{"compound": "Ca2TmCu6Ge6", "space_group": "Fmmm", "method": "r²SCAN", "density [g/cm3]": 6.99, "formation energy with respect to competing phases [meV per atom]": -1, "total DOS at the Fermi energy [per eV per atom]": 0.26}
{"compound": "ScPt2", "space_group": "#141", "method": "r²SCAN", "density [g/cm3]": 14.77, "formation energy with respect to competing phases [meV per atom]": -27, "E_coh [eV per atom]": 6.35, "total DOS at the Fermi energy [per eV per atom]": 0.35}
{"compound": "PbSnTeSe", "space_group": "R3m", "method": "r²SCAN+rVV10", "density [g/cm3]": 7.29, "formation energy with respect to competing phases [meV per atom]": 26, "E_coh [eV per atom]": 3.40}
{"compound": "CsTl3Se2", "space_group": "#12", "method": "r²SCAN", "density [g/cm3]": 6.86, "formation energy with respect to competing phases [meV per atom]": 6, "E_coh [eV per atom]": 2.69}
{"compound": "Li18AgTa17O36", "space_group": "Amm2", "method": "r²SCAN", "density [g/cm3]": 9.35, "formation energy with respect to competing phases [meV per atom]": 76, "E_coh [eV per atom]": 6.24}
{"compound": "Sr3Ti6SnO16", "space_group": "#1", "system": "spin polarization neglected", "method": "HSE", "density [g/cm3]": 4.42}
{"compound": "LaAgO2", "space_group": "#166", "method": "r²SCAN", "density [g/cm3]": 5.96, "formation energy with respect to competing phases [meV per atom]": 22, "E_coh [eV per atom]": 5.48}
{"compound": "Ga28Al3AsO48", "space_group": "#1", "method": "r²SCANh", "density [g/cm3]": 5.74, "formation energy with respect to competing phases [meV per atom]": 27}